First-principles data

When silver magnesium zinc fluoride (AgMgZnF5) (C2/c) is calculated with r2SCAN meta-GGA, the density is 4.62 g/cc, the energy relative to competing phases is 64 meV per atom and the cohesive energy per atom is 3.93 eV atom⁻¹.